| formula | space group | case | method | max. displacement of host atoms [Å] |
|---|---|---|---|---|
| stishovite (SiO2) | P42/mnm | neutral Li interstitial, 24-atom cell | GGA-PBEsol | 0.177 |
| Hf3TaNb2C6 | P-3m1 | neutral O interstitial, 36-atom cell | GGA-PBE | 0.300 |
| α-ditantalum carbide | - | neutral Ta self-interstitial, periodic cell with 27 atoms | GGA-PBEsol | 0.273 |
| HfZrTa2O8 | Pm | neutral O self-interstitial, periodic cell with 24 atoms | r²SCAN | 0.268 |